r2SCAN+rVV10 run on Ag3S6Sb2Sc [R3], (11-26) facet (remark: perhaps lowered by a distortion) finished: surface energy γ = 0.42 J m-2
r²SCAN run on Al6Cu7Ni [R-3m], Va_Cu^×, Cu-rich finished: formation energy = 0.13 eV